Computed values

- diamond cubic Si [Fd-3m], Au on Si's site, charge -1, no free-carrier scattering, 1e20 defects/cm³: r²SCAN + T-matrix and Boltzmann transport (remark: this method missed its lab check on dopants that give free carriers; rough, as its electronic state depends on the k-points; sensitive to a small gap between the defect's levels) mean inverse phonon lifetime at 1 THz from defect-induced force-constant changes alone 1.1 ns⁻¹, mean inverse phonon lifetime at 1.5 THz from defect-induced force-constant changes alone 8.0 ns⁻¹, mean inverse phonon lifetime at 2 THz from defect-induced force-constant changes alone 54 ns⁻¹, mean inverse phonon lifetime at 3 THz from defect-induced force-constant changes alone 240 ns⁻¹, mean inverse phonon lifetime at 4 THz from defect-induced force-constant changes alone 140 ns⁻¹, mean inverse phonon lifetime at 6 THz from defect-induced force-constant changes alone 94 ns⁻¹
- Ru(dmpd)2 adsorbed on Ru(10-11), dmpd: 2,4-dimethylpentadienyl: rev-vdW-DF2 vibrational zero-point energy change accompanying adsorption -0.16 eV, net charge of the adsorbed species by Bader analysis -0.16 e, adsorption-induced work function shift Δφ for a surface area of 1.59 nm² per adsorbate -1.34 eV, ω_max of the adsorbate (harmonic) 3082 1/cm
- the aqueous cleavage of the Si-O bond of Si(OSiH3)F2-OSiH3 (a cluster model of SiO2) by HF2⁻, 3 further explicit waters, etchant at 1 mol/L, associative path: ωB97M-V/SMD//B3LYP-D4 (remark: this method missed its lab check) relative Gibbs energy of the post-reaction complex (25 °C, separated reactants as zero) -15.5 kJ mol⁻¹
- BaAu2 [P6/mmm], crystal structure from r2SCAN: PBEsol + Boltzmann transport with a constant mean free path (remark: the same calculation in r2SCAN missed its lab check) ordinary low-field Hall coefficient R_H for B ∥ a at 295 K (negative for electrons) -8.46 ×10⁻¹⁰ m³/C, low-field ordinary Hall coeff. (295 K, B ∥ c, n-type negative) -4.96 ×10⁻¹⁰ m³/C, orientationally averaged weak-field ordinary Hall coefficient at 295 K -7.29 ×10⁻¹⁰ m³/C
- initially clean bixbyite Y2O3(111) after adsorption of 6.2 HCl/nm², reaction HCl(g) → HCl(surface, split or whole), 1.94 nm² surface cell: (RPA+rSE)@PBEsol//r²SCAN+rVV10 (remark: not checked against measurements; a rebuilt layer, which a real surface needn't reach; rSE may overbind here) mean energy of reaction for building up this coverage from zero -2.03 eV
- gaseous [Mg(SiMe3)2]2: PBE0-D3(BJ) shortest center-to-ligand Mg-Si distance 2.590 Å, longest Mg-Si bond length, centre to ligand 2.809 Å, central Mg atomic charge from intrinsic atomic orbitals 1.14 e, net atomic charge of the central magnesium atom by Bader partitioning 1.43 e, central atom–central atom distance 2.784 Å
- AlOF in the amorphous phase, reaction Al* + 3 F* + SiI4(g) → Al vacancy + AlF2I(g) + SiFI3(g) at a top Al atom (originally bonded to 4 F and 2 O), on a reconstructed surface, cell area 1.39 nm²: rev-vdW-DF2//r²SCAN+rVV10 (remark: r2SCAN+rVV10 missed its lab check on which materials etch; one site of one small amorphous model) ΔE_overall per atom removed 4.51 eV
- (Mg, Ta) co-doped anatase TiO2 (1 Mg_Ti + 2 Ta_Ti in 16 f.u.), energetically most favorable arrangement found, stress-free (P-4m2), referred to the ideal anatase cell with a ≤ b: LDA (remark: the same calculation in r2SCAN+rVV10 missed its lab check) soft phonon frequency for polarization along a 250 1/cm, soft-mode frequency along the b axis 250 1/cm, soft-mode frequency along the c axis 329 1/cm, a-axis soft-mode contribution normalized to the a-axis ionic dielectric constant 0.45, soft-mode fraction of the ionic dielectric tensor component ε_ion,bb 0.45, relative contribution of the soft mode to the lattice dielectric constant along c 0.40